Relaxed structures from a DFT study of Be on Al's site in GaAl3P4 (P-43m)

They can include metastable forms and reference structures, such as a clean host or a free molecule. Learned potentials proposed many of the starting structures, and made any amorphous part.

A periodic cell (Al17BeGa6P24, charge -1), relaxed in r2SCAN:
48
Lattice="-5.4726 -5.4726 5.4726 -5.4726 5.4726 5.4726 -5.4726 0 -10.9453" pbc="T T T"
Al -8.172 0.034 -8.182
P -6.767 1.461 -6.927
P -9.568 -1.36 -6.848
Ga -5.504 0.043 -5.519
Al -8.177 2.715 -5.499
Ga -10.916 -5.428 -5.429
Al -8.243 -2.754 -5.446
Ga -10.964 -0.049 -5.429
P -6.845 -1.355 -4.122
P -9.573 1.369 -4.11
P -9.651 -4.012 -4.019
P -12.238 -1.453 -4.015
Be -10.947 -2.735 -2.737
Al -13.646 -0.038 -2.749
Al -8.25 -0.037 -2.727
Al -2.739 0.012 -2.737
Al -10.95 2.732 -2.734
Al -5.486 2.736 -2.736
P -9.653 -1.456 -1.458
P -6.843 -4.101 -1.373
P -4.105 -1.375 -1.377
P -12.325 1.364 -1.359
P -6.859 1.354 -1.371
P -9.578 4.109 -1.372
P -15.046 -1.355 -1.348
Al -8.249 -2.719 -0.04
Ga -10.926 -0.05 -0.046
Ga -5.474 -0.001 0.003
Al -8.216 2.737 -0.002
P -9.583 -4.098 1.364
P -12.328 -1.358 1.373
P -6.853 -1.38 1.359
P -1.37 -1.363 1.369
P -9.581 1.352 1.355
P -4.103 1.368 1.377
P -6.844 4.097 1.379
Al -5.465 -2.739 2.735
Al -13.718 0.037 2.713
Al -8.211 -0.003 2.737
Al -10.954 2.736 2.714
Al -5.464 2.738 2.759
P -6.842 -4.097 4.11
P -9.567 -1.382 4.114
P -6.838 1.351 4.116
Al -8.174 -2.718 5.517
Ga -10.945 -0.004 5.469
Al -8.204 2.736 5.473
P -9.563 1.356 6.841

A periodic cell (Al17BeGa6P24, charge +1), relaxed in r2SCAN:
48
Lattice="-5.4726 -5.4726 5.4726 -5.4726 5.4726 5.4726 -5.4726 0 -10.9453" pbc="T T T"
P -6.889 -1.385 -9.511
Al -8.245 0.043 -8.157
P -6.855 1.444 -6.884
P -9.587 4.097 -6.822
Ga -5.439 0.093 -5.557
Al -8.244 2.695 -5.462
Al -8.211 -2.6 -5.395
P -6.697 -1.306 -4.178
P -9.607 1.342 -4.085
P -12.334 -1.409 -4.031
P -9.433 -3.557 -3.563
Al -8.171 -0.073 -2.846
Al -2.758 0.014 -2.779
Be -11.282 -2.713 -2.72
Al -10.921 2.741 -2.709
Al -5.479 2.722 -2.737
P -9.407 -1.906 -1.921
P -4.075 -1.353 -1.371
P -6.872 1.32 -1.405
P -9.557 4.129 -1.383
P -12.387 1.418 -1.346
Al -8.151 -2.813 -0.088
Ga -5.482 -0.005 -0.013
Al -8.186 2.745 -0.046
Ga -11.207 0.214 0.223
P -9.563 -4.059 1.329
P -6.864 -1.384 1.321
P -9.528 1.353 1.343
P -12.388 -1.37 1.402
P -4.13 1.359 1.373
P -6.84 4.096 1.368
Al -5.475 -2.727 2.717
Al -8.203 -0.045 2.739
Al -5.51 2.704 2.741
Al -10.9 2.759 2.725
Al -13.656 0.088 2.836
P -6.877 -4.066 4.096
P -9.567 -1.41 4.103
P -4.14 -1.357 4.119
P -12.161 1.326 4.132
P -6.864 1.34 4.123
Ga -5.749 5.26 5.28
Al -8.225 -2.725 5.527
Ga -10.877 -0.048 5.499
Ga -5.529 -0.042 5.525
Al -8.233 2.711 5.475
P -9.575 1.358 6.87
Al -8.22 -0.009 8.213

A periodic cell (Al35BeGa12P48, charge -1), relaxed in r2SCAN:
96
Lattice="5.4726 10.9453 5.4726 5.4726 5.4726 -10.9453 -5.4726 10.9453 -5.4726" pbc="T T T"
Ga 0.028 16.462 -16.372
P 1.296 17.868 -14.964
Al 2.739 10.945 -13.672
Al 0.001 13.689 -13.68
Al 2.698 16.448 -13.704
P 4.108 12.308 -12.304
P 1.366 15.056 -12.314
P 4.092 17.789 -12.319
P 4.085 23.25 -12.322
Al 2.729 13.681 -10.952
Ga -0.029 16.461 -10.987
Al 2.698 19.175 -10.982
Al 2.776 8.23 -10.905
Ga 0.007 10.949 -10.943
Ga 5.447 10.904 -10.899
Al -2.732 13.686 -10.943
Ga 5.467 21.896 -10.943
P 1.384 12.306 -9.565
P 6.843 12.31 -9.572
P 4.104 15.046 -9.579
P -1.361 15.057 -9.584
P 1.369 17.787 -9.583
P 6.843 17.784 -9.573
P 4.097 20.515 -9.587
P 6.845 23.26 -9.571
P 4.182 9.494 -9.492
Al 2.777 5.504 -8.185
Al 0.009 8.207 -8.209
Be 5.475 8.206 -8.208
Al -2.736 10.941 -8.199
Al 2.774 10.901 -8.228
Al 8.17 10.902 -8.189
Al -0.002 13.677 -8.21
Al 5.473 13.675 -8.209
Al 2.731 16.417 -8.218
Al 8.215 16.419 -8.199
Al 5.475 19.159 -8.207
Al 2.739 21.889 -8.217
P 4.176 6.925 -6.927
P 6.765 9.494 -6.924
P 1.372 9.573 -6.842
P -1.383 12.324 -6.833
P 4.102 12.31 -6.847
P 1.369 15.049 -6.841
P 6.843 15.046 -6.839
P 4.101 17.787 -6.847
P 9.575 17.789 -6.835
P 1.37 20.523 -6.842
P 6.852 20.517 -6.83
P 4.101 23.26 -6.844
Ga 0.007 5.473 -5.472
Al -2.735 8.214 -5.468
Al 2.774 8.185 -5.512
Ga -0.001 10.941 -5.477
Ga 5.5 10.903 -5.518
Al 2.739 13.673 -5.478
Al 8.217 13.682 -5.464
Ga -0.007 16.415 -5.469
Ga 5.48 16.424 -5.468
Al 2.738 19.154 -5.472
Al -2.776 13.659 -5.433
P 1.383 6.848 -4.111
P -1.376 9.584 -4.097
P 4.106 9.574 -4.114
P 1.369 12.315 -4.101
P 6.841 12.303 -4.117
P -1.373 15.046 -4.103
P 4.105 15.047 -4.107
P 9.58 15.056 -4.103
P 1.368 17.791 -4.1
P 6.853 17.787 -4.099
P 4.104 20.523 -4.103
Al 0.002 2.735 -2.725
Al 2.732 5.462 -2.736
Al -0.001 8.204 -2.737
Al 5.475 8.208 -2.746
Al 2.741 10.936 -2.745
Al -0.006 13.679 -2.735
Al 5.486 13.679 -2.744
Al 2.737 16.414 -2.736
Al -0.005 19.153 -2.723
P 1.368 4.103 -1.361
P 4.102 6.845 -1.376
P 1.37 9.575 -1.37
P 4.102 12.319 -1.376
P 1.369 15.05 -1.366
P 6.852 15.055 -1.375
P 4.1 17.789 -1.371
P 1.362 20.529 -1.356
Al 2.732 8.2 0.004
Ga -0.007 10.949 -0.006
Ga 5.472 10.948 0.001
Al 2.738 13.68 0.003
P 4.103 9.575 1.37
P 6.846 12.316 1.372
P 4.106 15.05 1.37

A periodic cell (Al35BeGa12P48, charge +1), relaxed in r2SCAN:
96
Lattice="5.4726 10.9453 5.4726 5.4726 5.4726 -10.9453 -5.4726 10.9453 -5.4726" pbc="T T T"
P 1.542 18.347 -14.501
Al 2.736 10.958 -13.662
Al 0.036 13.693 -13.661
Al 2.774 16.511 -13.571
P 1.533 19.986 -12.863
P 4.088 12.332 -12.291
P 1.368 15.094 -12.3
P 4.066 23.219 -12.328
Ga -0.037 16.472 -10.973
Al 2.782 19.068 -11.026
Al 2.703 8.267 -10.901
Ga 5.437 10.939 -10.906
Ga 0.004 10.981 -10.938
Al 2.731 13.712 -10.931
P 1.351 12.357 -9.557
P -1.38 15.087 -9.58
P 4.146 15.054 -9.579
P 1.385 17.797 -9.606
P 4.071 20.517 -9.631
P 6.837 23.263 -9.568
P 4.1 9.556 -9.525
Al 2.709 5.529 -8.18
Al -0.009 8.24 -8.194
Be 5.142 8.228 -8.205
Al 2.703 10.931 -8.235
Al -2.739 10.991 -8.196
Al -0.034 13.714 -8.19
Al 5.522 13.697 -8.219
Al 2.77 16.435 -8.242
Al 0.053 19.158 -8.21
Al 5.459 19.173 -8.227
Al 2.759 21.873 -8.204
P 4.094 6.908 -6.886
P 4.088 12.342 -6.891
P 1.408 15.068 -6.883
P 4.1 23.286 -6.852
P 1.343 9.612 -6.825
P -1.42 12.361 -6.785
P 6.851 15.077 -6.833
P 4.101 17.813 -6.85
P 9.563 17.864 -6.83
P 1.381 20.541 -6.833
P 6.819 20.541 -6.846
Ga 10.696 16.238 -5.657
Al 2.74 2.761 -5.469
Ga 0 5.499 -5.454
Al 2.703 8.2 -5.505
Ga -0.021 10.977 -5.457
Al 2.732 13.718 -5.473
Al 8.2 13.678 -5.503
Ga 5.466 16.449 -5.474
Ga 0.107 16.483 -5.518
Al 2.769 19.197 -5.462
Al -2.733 8.223 -5.424
Al -2.697 13.809 -5.387
Ga 5.217 11.168 -5.268
P -1.197 15.12 -4.154
P 1.354 6.877 -4.083
P 4.095 9.539 -4.098
P -1.411 9.646 -4.072
P 1.399 12.321 -4.11
P 6.861 12.319 -4.097
P 9.544 15.044 -4.057
P 4.11 15.069 -4.105
P 1.42 17.834 -4.091
P 6.818 17.811 -4.098
P 4.108 20.569 -4.084
Al -2.693 16.346 -2.839
Al 0.043 2.775 -2.727
Al 2.733 5.5 -2.725
Al -0.031 8.239 -2.718
Al 2.736 10.95 -2.719
Al 0.063 13.698 -2.73
Al 5.465 13.714 -2.718
Al 2.758 16.443 -2.719
Al -0.02 19.133 -2.74
P 4.143 6.859 -1.386
P 1.411 9.548 -1.364
P 4.109 12.325 -1.368
P 1.404 15.071 -1.353
P 6.838 15.07 -1.361
P 1.374 20.532 -1.351
P 1.376 4.14 -1.334
P -1.205 12.278 -1.318
P 4.102 17.824 -1.347
Al 2.773 8.19 0.005
Ga 0.106 10.916 0.04
Ga 5.48 10.959 0.006
Al 2.764 13.703 0.018
Ga 0.003 16.42 -0.002
P 1.388 6.831 1.367
P 4.113 9.589 1.379
P 1.408 12.342 1.396
P 6.844 12.336 1.371
P 4.118 15.071 1.393
Al 2.75 10.963 2.743

A periodic cell (Al17BeGa6P24, charge +1), relaxed in HSE06 with forces of up to 0.10 eV/Å left:
48
Lattice="-5.4726 -5.4726 5.4726 -5.4726 5.4726 5.4726 -5.4726 0 -10.9453" pbc="T T T"
P -6.896 -1.39 -9.496
Al -8.25 0.048 -8.152
P -6.85 1.441 -6.884
P -9.581 4.104 -6.817
Ga -5.425 0.102 -5.557
Al -8.246 2.687 -5.466
Al -8.209 -2.601 -5.385
P -6.689 -1.299 -4.182
P -9.605 1.338 -4.083
P -12.324 -1.408 -4.037
P -9.433 -3.551 -3.553
Al -8.174 -0.082 -2.847
Al -2.76 0.013 -2.775
Be -11.284 -2.713 -2.72
Al -10.915 2.738 -2.708
Al -5.484 2.721 -2.733
P -9.407 -1.913 -1.92
P -4.082 -1.361 -1.374
P -6.884 1.318 -1.411
P -12.397 1.425 -1.355
P -9.55 4.135 -1.39
Al -8.146 -2.816 -0.091
Ga -5.485 -0.001 -0.02
Al -8.19 2.744 -0.049
Ga -11.224 0.226 0.229
P -9.555 -4.05 1.337
P -6.867 -1.383 1.315
P -9.524 1.35 1.345
P -12.395 -1.377 1.402
P -4.135 1.358 1.373
P -6.85 4.089 1.372
Al -5.477 -2.721 2.713
Al -8.201 -0.049 2.741
Al -5.502 2.712 2.742
Al -10.905 2.755 2.721
Al -13.648 0.098 2.836
P -6.881 -4.055 4.092
P -9.565 -1.416 4.101
P -4.135 -1.366 4.121
P -12.149 1.32 4.144
P -6.862 1.346 4.113
Ga -5.771 5.248 5.272
Al -8.226 -2.724 5.534
Ga -10.869 -0.059 5.513
Ga -5.526 -0.037 5.516
Al -8.229 2.712 5.472
P -9.57 1.366 6.871
Al -8.218 -0.013 8.204

A periodic cell (Al17BeGa6P24, charge -1), relaxed in HSE06:
48
Lattice="-5.4726 -5.4726 5.4726 -5.4726 5.4726 5.4726 -5.4726 0 -10.9453" pbc="T T T"
P -6.844 -1.361 -9.568
Al -8.179 0.036 -8.178
P -6.763 1.453 -6.927
P -9.561 -1.365 -6.837
Ga -5.506 0.036 -5.514
Al -8.176 2.713 -5.509
Ga -10.912 -5.441 -5.432
Al -8.247 -2.765 -5.435
Ga -10.962 -0.046 -5.428
P -6.85 -1.36 -4.117
P -9.563 1.368 -4.114
P -9.664 -4.018 -4.015
P -12.235 -1.455 -4.017
Al -5.485 -2.736 -2.752
Be -10.95 -2.735 -2.734
Al -13.637 -0.039 -2.748
Al -8.252 -0.04 -2.721
Al -2.737 0.012 -2.736
Al -10.943 2.73 -2.739
Al -5.481 2.737 -2.741
P -9.66 -1.454 -1.456
P -6.857 -4.103 -1.376
P -15.044 -1.362 -1.361
P -4.105 -1.372 -1.373
P -12.324 1.375 -1.362
P -6.858 1.359 -1.378
P -9.576 4.111 -1.374
Al -8.25 -2.711 -0.041
Ga -10.932 -0.045 -0.047
Ga -5.476 0.006 0.005
Al -8.216 2.735 -0.003
P -9.579 -4.101 1.36
P -12.328 -1.365 1.368
P -6.852 -1.379 1.36
P -9.585 1.355 1.357
P -4.095 1.375 1.372
P -6.843 4.103 1.372
Al -5.465 -2.733 2.741
Al -13.72 0.033 2.701
Al -8.21 0.001 2.736
Al -5.469 2.734 2.753
P -6.836 -4.103 4.112
P -9.569 -1.379 4.112
P -6.84 1.355 4.12
Al -8.168 -2.713 5.51
Ga -10.944 0.008 5.466
Al -8.207 2.736 5.481
P -9.562 1.357 6.856

A periodic cell (Al17BeGa6P24, net moment 1 μB), relaxed in HSE06 with forces of up to 0.12 eV/Å left:
48
Lattice="-5.4726 -5.4726 5.4726 -5.4726 5.4726 5.4726 -5.4726 0 -10.9453" pbc="T T T"
P -6.841 -1.365 -9.575
Al -8.172 0.021 -8.184
P -6.759 1.461 -6.933
Ga -5.5 0.02 -5.521
Al -8.17 2.708 -5.504
Ga -10.915 -5.454 -5.435
Al -8.244 -2.762 -5.446
Ga -10.95 -0.052 -5.434
P -6.847 -1.359 -4.128
P -9.565 1.373 -4.117
P -9.655 -4.014 -4.02
P -12.22 -1.445 -4.004
Be -10.95 -2.774 -2.746
Al -13.647 -0.041 -2.746
Al -8.241 -0.039 -2.737
Al -2.736 0.001 -2.741
Al -10.945 2.724 -2.74
Al -5.481 2.73 -2.735
P -9.663 -1.444 -1.474
P -6.846 -4.102 -1.386
P -15.039 -1.36 -1.354
P -4.102 -1.376 -1.381
P -12.326 1.373 -1.363
P -6.856 1.354 -1.376
P -9.574 4.106 -1.378
Al -8.249 -2.735 -0.052
Ga -10.937 -0.052 -0.05
Ga -5.467 -0.006 0
Al -8.21 2.729 -0.005
P -6.858 -1.38 1.346
P -9.578 1.352 1.349
P -9.583 -4.097 1.358
P -12.322 -1.362 1.368
P -4.095 1.371 1.379
P -6.84 4.097 1.375
Al -5.463 -2.743 2.728
Al -13.715 0.019 2.705
Al -8.207 -0.01 2.732
Al -10.953 2.731 2.707
Al -5.462 2.73 2.759
P -6.834 -4.097 4.109
P -9.557 -1.38 4.117
P -4.093 -1.364 4.094
P -6.837 1.351 4.117
Al -8.167 -2.732 5.517
Ga -10.946 -0.008 5.465
Al -8.205 2.729 5.47
P -9.561 1.355 6.841

A periodic cell (Al17BeGa6P24, charge +1), relaxed in DD-RSH-CAM:
48
Lattice="-5.4726 -5.4726 5.4726 -5.4726 5.4726 5.4726 -5.4726 0 -10.9453" pbc="T T T"
P -6.897 -1.391 -9.49
Al -8.251 0.048 -8.151
P -6.855 1.443 -6.885
P -9.578 4.104 -6.817
Ga -5.426 0.102 -5.557
Al -8.247 2.687 -5.464
Al -8.21 -2.605 -5.386
P -6.693 -1.303 -4.179
P -9.604 1.34 -4.08
P -12.328 -1.409 -4.035
P -9.436 -3.549 -3.55
Al -8.176 -0.082 -2.846
Al -2.758 0.015 -2.772
Be -11.29 -2.713 -2.719
Al -10.914 2.738 -2.707
Al -5.485 2.72 -2.734
P -9.41 -1.914 -1.921
P -4.079 -1.364 -1.377
P -6.886 1.319 -1.415
P -12.398 1.426 -1.358
P -9.548 4.133 -1.393
Al -8.148 -2.814 -0.091
Al -8.19 2.744 -0.05
Ga -5.484 -0.001 -0.021
Ga -11.213 0.214 0.218
P -9.553 -4.048 1.341
P -6.869 -1.385 1.317
P -9.519 1.35 1.344
P -12.397 -1.381 1.402
P -4.132 1.361 1.376
P -6.854 4.086 1.376
Al -5.477 -2.72 2.713
Al -8.201 -0.049 2.741
Al -5.501 2.714 2.743
Al -10.903 2.752 2.718
Al -13.648 0.097 2.832
P -6.881 -4.05 4.092
P -9.563 -1.419 4.098
P -4.132 -1.369 4.12
P -12.153 1.323 4.14
P -6.865 1.349 4.109
Ga -5.762 5.259 5.283
Al -8.227 -2.723 5.534
Ga -10.87 -0.06 5.513
Ga -5.527 -0.037 5.515
Al -8.227 2.714 5.474
P -9.568 1.37 6.873
Al -8.218 -0.011 8.204

A periodic cell (Al17BeGa6P24, charge -1), relaxed in DD-RSH-CAM:
48
Lattice="-5.4726 -5.4726 5.4726 -5.4726 5.4726 5.4726 -5.4726 0 -10.9453" pbc="T T T"
P -6.847 -1.364 -9.566
Al -8.178 0.035 -8.178
P -6.765 1.456 -6.931
P -9.559 -1.367 -6.84
Ga -5.507 0.036 -5.514
Al -8.175 2.712 -5.509
Ga -10.911 -5.44 -5.432
Al -8.247 -2.765 -5.435
Ga -10.963 -0.046 -5.427
P -6.853 -1.363 -4.115
P -9.561 1.37 -4.111
P -9.662 -4.015 -4.012
P -12.237 -1.458 -4.014
Al -5.485 -2.736 -2.752
Be -10.95 -2.734 -2.734
Al -13.637 -0.038 -2.748
Al -8.252 -0.04 -2.721
Al -2.737 0.012 -2.736
Al -10.943 2.73 -2.739
Al -5.481 2.737 -2.741
P -9.658 -1.457 -1.459
P -6.86 -4.1 -1.379
P -15.042 -1.364 -1.363
P -4.102 -1.375 -1.375
P -12.327 1.377 -1.364
P -6.86 1.361 -1.381
P -9.574 4.109 -1.376
Al -8.25 -2.711 -0.041
Ga -10.932 -0.045 -0.047
Ga -5.476 0.006 0.005
Al -8.216 2.735 -0.003
P -9.576 -4.099 1.362
P -12.331 -1.367 1.37
P -6.855 -1.382 1.363
P -9.583 1.358 1.359
P -4.092 1.378 1.375
P -6.845 4.1 1.374
Al -5.464 -2.733 2.741
Al -13.72 0.033 2.701
Al -8.21 0.001 2.736
Al -5.469 2.734 2.752
P -6.838 -4.1 4.11
P -9.566 -1.381 4.11
P -6.843 1.358 4.118
Al -8.168 -2.713 5.51
Ga -10.944 0.009 5.466
Al -8.207 2.736 5.481
P -9.559 1.359 6.858

A periodic cell (Al17BeGa6P24, net moment 1 μB), relaxed in DD-RSH-CAM with forces of up to 0.11 eV/Å left:
48
Lattice="-5.4726 -5.4726 5.4726 -5.4726 5.4726 5.4726 -5.4726 0 -10.9453" pbc="T T T"
P -6.843 -1.368 -9.573
Al -8.172 0.019 -8.183
P -6.762 1.464 -6.937
Ga -5.501 0.021 -5.521
Al -8.17 2.708 -5.504
Ga -10.914 -5.453 -5.435
Al -8.244 -2.762 -5.446
Ga -10.952 -0.052 -5.433
P -6.85 -1.361 -4.125
P -9.562 1.375 -4.114
P -9.652 -4.009 -4.014
P -12.224 -1.449 -4.001
Be -10.951 -2.773 -2.746
Al -13.646 -0.041 -2.747
Al -8.241 -0.039 -2.737
Al -2.736 0.001 -2.741
Al -10.945 2.724 -2.74
Al -5.481 2.731 -2.736
P -9.659 -1.45 -1.478
P -6.849 -4.099 -1.389
P -15.036 -1.363 -1.356
P -4.1 -1.378 -1.384
P -12.329 1.376 -1.366
P -6.858 1.357 -1.379
P -9.572 4.103 -1.38
Al -8.249 -2.735 -0.051
Ga -10.935 -0.053 -0.051
Ga -5.467 -0.006 0
Al -8.21 2.729 -0.005
P -6.86 -1.383 1.349
P -9.58 -4.094 1.361
P -12.325 -1.364 1.37
P -9.576 1.355 1.352
P -4.092 1.374 1.382
P -6.842 4.094 1.378
Al -5.463 -2.743 2.728
Al -13.716 0.018 2.705
Al -8.207 -0.01 2.732
Al -10.953 2.731 2.707
Al -5.462 2.73 2.758
P -6.836 -4.094 4.106
P -9.555 -1.383 4.114
P -4.091 -1.367 4.092
P -6.839 1.355 4.113
Al -8.167 -2.731 5.516
Ga -10.946 -0.009 5.464
Al -8.205 2.729 5.47
P -9.558 1.358 6.844
